Computed values

* monoclinic hafnia (No. 14), Ti_Hf–Sr_Hf pair, charge -1, spin 1/2, about C1 symmetry, nucleus: O with 3 Hf at 2.05 to 2.12 Å, 2.68 Å from the atom with the most spin: PBEsol on HSE06 geometries (remark: this charge is never the stable one; the sign means little, as η is near 1) quadrupole coupling eQVzz/h of ¹⁷O 0.52 MHz
* low quartz (silica), Cu_i–Ge_Si pair, charge +2, spin 1/2, about C1 symmetry, nucleus: O with 2 Si at 1.65 to 1.67 Å and 1 Cu at 2.24 Å, 2.24 Å from the atom with the most spin: PBEsol on HSE06 geometries (remark: the sign means little, as η is near 1) quadrupole coupling eQVzz/h of ¹⁷O -4.22 MHz